Calculated properties

Within r2SCAN, BiHf7O16 [No. 1] is found to have a calculated bandgap of 0.68 eV.
SrMgTe2 [P3m1] was studied in r2SCAN+rVV10, where its calculated bandgap equals 2.04 eV.